First-principles data

With isotropic Eliashberg theory in PBEsol, we obtain for Pb2RuZr6 (P-62m) a superconducting transition temperature from isotropic Eliashberg theory of 6.1 K.